DFT results

isolated Ir adatom on strained Au(111) (in-plane εxx = εyy = −3%) by r2SCAN+rVV10 (remark: functionals disagree on its spin) -> shortest distance to an Au atom at the most stable adsorption site 2.55 Å, perpendicular height over the clean surface's highest atom, in the most favorable site 1.79 Å, Bader charge at the most stable site 0.01 e, abs(ms) of the adatom from Hirshfeld partitioning, lowest-energy adsorption site 1.07 μ_B